Calculated properties

Task: estimate the HSE06 result for SrYAgS3 (C2/m, no. 12).
Answer: ε_∞ 5.64, optical index n 2.37, birefringence Δn 0.026, below-bandgap Fresnel reflectance 0.166 and electronic polarizability 20.3 Å³ per formula unit

Task: estimate the r²SCAN result for PbZrF6 (Cmme) (remark: has imaginary modes).
Answer: ε_∞ 2.89, ionic permittivity 15.4, optical index n 1.70, birefringence Δn 0.022, below-bandgap Fresnel reflectance 0.067 and electronic polarizability 10.4 Å³ per formula unit

Q: What does r2SCAN+U and HSE06 give for spinel MnRh2O4?
A: The ε_∞ is 5.76, the ionic permittivity is 3.76, the optical index n is 2.40, the birefringence Δn is 0.000, the below-bandgap Fresnel reflectance is 0.170 and the electronic polarizability is 11.8 Å³ per formula unit.

Task: estimate the HSE06 result for Li2CN2 (I4/mmm, no. 139).
Answer: ε_∞ 2.61, optical index n 1.62, birefringence Δn 0.424, below-bandgap Fresnel reflectance 0.056 and electronic polarizability 4.86 Å³ per formula unit

Task: estimate the r2SCAN+U and HSE06 result for MgMn5O8 (I-4m2, no. 119).
Answer: ε_∞ 4.41, ionic permittivity 6.11, optical index n 2.10, birefringence Δn 0.268, below-bandgap Fresnel reflectance 0.126 and electronic polarizability 19.8 Å³ per formula unit

Task: estimate the HSE06 result for Y3MoO7 (C2221, no. 20).
Answer: ε_∞ 4.42, optical index n 2.10, birefringence Δn 0.048, below-bandgap Fresnel reflectance 0.126 and electronic polarizability 18.3 Å³ per formula unit

Q: What does r²SCAN give for YAgS2 (P-421m, no. 113)?
A: The ε_∞ is 6.90, the ionic permittivity is 9.79, the optical index n is 2.63, the birefringence Δn is 0.132, the below-bandgap Fresnel reflectance is 0.201 and the electronic polarizability is 13.9 Å³ per formula unit.

Task: estimate the r²SCAN result for Sn2Ta2O7 (Fd-3m) (remark: has imaginary modes).
Answer: ε_∞ 7.07, optical index n 2.66, birefringence Δn 0.000, below-bandgap Fresnel reflectance 0.206, electronic polarizability 24.0 Å³ per formula unit and highest polar longitudinal optical phonon frequency 657 cm-1